cubic AgAt(110) surface in F-43m, 7.0 Å thin film by HLE17 -> ionization energy 6.96 eV
hexagonal BaCuSn in P63/mmc, neutral barium vacancy, supercell size: 24 atoms by WC -> density of states within about 0.4 eV of the Fermi level 0.791 states/eV per atom
monoclinic Fe5Ni6Si in C2/m, neutral nickel vacancy (next to 6 Fe, 4 Ni and 2 Si), 24-atom supercell, elemental reference states by DFT-HSE06 (remark: doubtful: it includes the strain energy of another functional's geometry) -> formation energy 1.61 eV
Rh3Pt in P63/mmc by optB86b-vdW -> density of states within about 0.4 eV of the Fermi level 1.815 states/eV per atom
orthorhombic Ga4SSe3 in Pmc21, 2D form, 1 layer thick by rVV10 -> calculated band gap 1.72 eV
monoclinic AsP3 in Cm, 2D form, layer count 3 by rVV10 (remark: doubtful) -> electron affinity 5.07 eV
rhombohedral AgCoTe2 in R-3m by DFT (LDA) -> density of states within about 0.4 eV of the Fermi level 0.521 states/eV per atom
Pt2AuSn4, (0001) film, about 9 Å thick (on the ordered crystal's own axes), with Al for the outermost Sn by WC (remark: doubtful) -> density of states within about 0.2 eV of the Fermi level 0.546 states/eV per atom